[r²SCAN+rVV10] yttrium bismuth selenide Y₇BiSe₅ [Cmcm, orthorhombic]: average QTAIM charge of Y = 1.50 e, average QTAIM charge of Bi = -2.12 e, average QTAIM charge of Se = -1.68 e
[DFT (r2SCAN)] La2Ni4CuGa3 [P-4m2]: average QTAIM charge of La = 1.52 e, average QTAIM charge of Ni = -0.57 e, average QTAIM charge of Cu = -0.27 e, average QTAIM charge of Ga = -0.16 e
[DFT (r2SCAN)] GdBi2O4At [P4/mmm]: average QTAIM charge of Gd = 2.21 e, average QTAIM charge of Bi = 1.80 e, average QTAIM charge of O = -1.31 e, average QTAIM charge of At = -0.58 e
[r²SCAN+rVV10] lead gallium neptunium chloride PbGa₂NpCl₈ [P2/m, monoclinic]: average QTAIM charge of Pb = 1.36 e, average QTAIM charge of Ga = 0.78 e, average QTAIM charge of Np = 2.30 e, average QTAIM charge of Cl = -0.65 e
[r²SCAN+rVV10] C₂₆H₂₄Cl₆Ga₂P₂ [P1̄, triclinic]: average QTAIM charge of Ga = 1.48 e, average QTAIM charge of C = -0.18 e, average QTAIM charge of P = 1.81 e, average QTAIM charge of H = 0.08 e, average QTAIM charge of Cl = -0.62 e
[DFT (r2SCAN)] V6WCo [Pm-3]: average QTAIM charge of V = 0.54 e, average QTAIM charge of W = -1.75 e, average QTAIM charge of Co = -1.49 e
[DFT (r2SCAN)] Zr-Pd-Al compound Zr₃Pd₁₂Al [P4/mmm, tetragonal]: average QTAIM charge of Zr = 1.81 e, average QTAIM charge of Pd = -0.59 e, average QTAIM charge of Al = 1.60 e
[r²SCAN+U] rubidium indium chromium fluoride RbIn₂CrF₆ [Pnnm, orthorhombic]: average QTAIM charge of Rb = 0.88 e, average QTAIM charge of In = 0.89 e, average QTAIM charge of Cr = 2.06 e, average QTAIM charge of F = -0.79 e
[r²SCAN+rVV10] C₆H₁₄ClEuN₁₀O₇ [P1̄, triclinic]: average QTAIM charge of Eu = 2.24 e, average QTAIM charge of C = 1.25 e, average QTAIM charge of O = -1.27 e, average QTAIM charge of N = -0.62 e, average QTAIM charge of H = 0.44 e, average QTAIM charge of Cl = -0.75 e
[r²SCAN+U] MnSO₄ [F4̄3m, cubic]: average QTAIM charge of Mn = 1.65 e, average QTAIM charge of S = 4.18 e, average QTAIM charge of O = -1.46 e
[r²SCAN+rVV10] C₁₂H₃₀IKN₆O₆ [R3̄, rhombohedral]: average QTAIM charge of K = 0.89 e, average QTAIM charge of C = 0.45 e, average QTAIM charge of O = -1.22 e, average QTAIM charge of N = -1.12 e, average QTAIM charge of H = 0.28 e, average QTAIM charge of I = -0.74 e
[DFT (r2SCAN)] calcium nickel copper arsenide Ca₂Ni₃CuAs₄ [P4̄m2, tetragonal]: average QTAIM charge of Ca = 1.42 e, average QTAIM charge of Ni = -0.13 e, average QTAIM charge of Cu = 0.09 e, average QTAIM charge of As = -0.63 e